Calculated properties

An O atom (bonded to 2 In and 1 Ga at 1.82 to 2.26 Å) in a-InGaO (In:Ga = 3:1) (defect-free, quenched sample 6) was studied in LAK on r2SCAN geometries (remark: such values missed their lab check; a learned potential made the glass), where its ¹⁷O C_Q equals 4.62 MHz.
An O atom (bonded to 3 In and 1 Zn; 3.81 Å from the defect) at an O vacancy holding one H (charge +1; as H on metal; the missing O was bonded to 3 In and 1 Ga; nearest metals In at 2.3 Å, In at 2.4 Å, Ga at 2.4 Å, In at 2.5 Å and Ga at 2.8 Å) in a-InGaZnO (In:Ga:Zn = 2:3:1) was studied in r²SCAN (remark: such values missed their lab check; a learned potential made the glass), where its ¹⁷O C_Q equals 2.50 MHz and its asymmetry parameter of the nuclear quadrupole interaction equals 0.65.
Within LAK on r2SCAN geometries, an O atom (bonded to 2 Ga and 1 Zn at 1.81 to 1.96 Å) in amorphous Ga-Zn oxide (Ga:Zn = 5:1) (defect-free, quenched sample 5) (remark: such values missed their lab check; a learned potential made the glass) is found to have a ¹⁷O C_Q of 4.49 MHz.
An O atom (bonded to 1 In, 1 Ga and 1 Zn; 3.58 Å from the defect) at an O vacancy holding one H (charge -1; as H on metal; the missing O was bonded to 1 In, 1 Ga and 2 Zn; nearest metals Zn at 1.6 Å, Zn at 1.8 Å, Ga at 2.2 Å, In at 2.3 Å and Zn at 2.6 Å) in a-InGaZnO (In:Ga:Zn = 1:3:6) was studied in LAK on r2SCAN geometries (remark: such values missed their lab check; a learned potential made the glass; it may ionize in a larger cell; metals trap two of the electrons, and in HSE06 such forms are almost never as stable as charge +1), where its ¹⁷O C_Q equals 2.67 MHz.
Within r2SCAN with semicore states, an O atom (bonded to 1 In and 2 Ga at 1.83 to 2.16 Å) (the higher in coupling of 2 such) in a-InGaO (In:Ga = 1:2) (defect-free, quenched sample 6) (remark: such values missed their lab check; a learned potential made the glass) is found to have a ¹⁷O C_Q of 5.52 MHz.
An O atom (neighbours Ga at 1.87 Å (which has 4 O), Ga at 1.90 Å (4 O), Ga at 2.03 Å (4 O); 2.38 Å from the defect) at an O vacancy (charge 0; the missing O was bonded to 1 In and 2 Ga; nearest metals Ga at 1.4 Å, In at 1.7 Å, Ga at 2.6 Å, Ga at 3.5 Å and Ga at 3.5 Å) in a-InGaO (In:Ga = 1:5) was studied in LAK on r2SCAN geometries (remark: such values missed their lab check; a learned potential made the glass; includes a lasting rearrangement of the glass), where its ¹⁷O C_Q equals 4.93 MHz and its asymmetry parameter of the nuclear quadrupole interaction equals 0.54.
Within HSE06 on r2SCAN geometries, an O atom (bonded to 2 Ga and 1 Zn; 2.78 Å from the defect) at an O vacancy holding one H (charge +1; as H on metal; the missing O was bonded to 2 Ga and 1 Zn; nearest metals Ga at 1.8 Å, Ga at 1.9 Å, Zn at 2.6 Å, Zn at 2.9 Å and Ga at 3.3 Å) in a-GaZnO (Ga:Zn = 1:1) (remark: such values missed their lab check; a learned potential made the glass) is found to have a ¹⁷O C_Q of 4.20 MHz.
Within r2SCAN with semicore states, an O atom (bonded to 3 In and 1 Zn at 1.95 to 2.22 Å) in a-InGaZnO (In:Ga:Zn = 3:2:1) (defect-free, quenched sample 8) (remark: such values missed their lab check; a learned potential made the glass) is found to have a ¹⁷O C_Q of 2.12 MHz.
An O atom (bonded to 2 In and 2 Zn; to 2 In and 1 Zn without the defect; 2.86 Å from the defect) at an O vacancy (charge 0; the missing O was bonded to 1 Ga and 2 Zn; nearest metals Zn at 1.5 Å, Ga at 1.7 Å, Zn at 1.9 Å, Ga at 3.2 Å and In at 3.6 Å) in a-InGaZnO (In:Ga:Zn = 1:4:1) was studied in HSE06 on r2SCAN geometries (remark: such values missed their lab check; a learned potential made the glass; includes a lasting rearrangement of the glass), where its ¹⁷O C_Q equals -3.48 MHz.
Within LAK on r2SCAN geometries, an O atom (bonded to 2 In and 2 Zn at 2.02 to 2.16 Å) in a-InZnO (In:Zn = 2:1) (defect-free, quenched sample 3) (remark: such values missed their lab check; a learned potential made the glass; the sign means little, as η is near 1) is found to have a ¹⁷O C_Q of 2.65 MHz.
Within LAK on r2SCAN geometries, an O atom (bonded to 3 Ga; 2.66 Å from the defect) at an O vacancy holding two H (charge +2; as one H on metal and a hydroxyl; the missing O was bonded to 2 In and 2 Ga; nearest metals Ga at 1.8 Å, Ga at 1.9 Å, In at 2.7 Å, In at 3.2 Å and Ga at 3.5 Å) in a-InGaO (In:Ga = 2:1) (remark: such values missed their lab check; a learned potential made the glass; includes a lasting rearrangement of the glass) is found to have a ¹⁷O C_Q of 5.10 MHz.
Within HSE06 on r2SCAN geometries, an O atom (bonded to 1 Ga and 2 Zn; 3.78 Å from the defect) at an O vacancy (charge 0; the missing O was bonded to 2 Ga and 1 Zn; nearest metals Ga at 1.5 Å, Ga at 1.6 Å, Zn at 3.3 Å, Ga at 3.3 Å and Ga at 3.5 Å) in a-GaZnO (Ga:Zn = 2:1) (remark: such values missed their lab check; a learned potential made the glass; the sign means little, as η is near 1) is found to have a ¹⁷O C_Q of 4.59 MHz.
Within LAK on r2SCAN geometries, an O atom (bonded to 1 In, 1 Ga and 1 Zn; 3.97 Å from the defect) at interstitial H (charge -1; as H on metal; nearest metals In at 1.9 Å, In at 2.0 Å, In at 2.7 Å, In at 2.9 Å and In at 3.5 Å) in a-InGaZnO (In:Ga:Zn = 4:1:1) (remark: such values missed their lab check; a learned potential made the glass; usually not the lowest form at this charge) is found to have a ¹⁷O C_Q of 3.98 MHz.
An O atom (bonded to 1 In and 2 Ga; 2.57 Å from the defect) at an O vacancy (charge +2; the missing O was bonded to 2 Ga and 1 Zn; nearest metals Zn at 2.1 Å, Ga at 2.3 Å, Ga at 2.9 Å, Ga at 3.0 Å and Zn at 3.7 Å) in amorphous In-Ga-Zn oxide (In:Ga:Zn = 1:2:1) was studied in r²SCAN (remark: such values missed their lab check; a learned potential made the glass), where its ¹⁷O C_Q equals 5.13 MHz and its asymmetry parameter of the nuclear quadrupole interaction equals 0.29.
Within r²SCAN, an O atom (neighbours Ga at 1.87 Å (which has 3 O), Zn at 1.90 Å (4 O), In at 2.06 Å (6 O); 2.95 Å from the defect) at an O vacancy with one H 2.1 Å away (charge -1; as H on metal; the missing O was bonded to 1 Ga and 3 Zn; the metals nearest to the vacant site are Ga at 1.5 Å, Zn at 1.7 Å, Zn at 1.8 Å, Zn at 2.0 Å and Zn at 3.3 Å) in a-InGaZnO (In:Ga:Zn = 1:1:2) (remark: such values missed their lab check; a learned potential made the glass; it may ionize in a larger cell; metals trap two of the electrons, and in HSE06 such forms are almost never as stable as charge +1) is found to have a ¹⁷O C_Q of 4.17 MHz and an asymmetry parameter of the nuclear quadrupole interaction of 0.30.
An O atom (bonded to 2 In and 2 Ga at 1.85 to 2.28 Å) in a-InGaZnO (In:Ga:Zn = 3:1:1) (defect-free, quenched sample 5) was studied in LAK on r2SCAN geometries (remark: such values missed their lab check; a learned potential made the glass), where its ¹⁷O C_Q equals 2.28 MHz.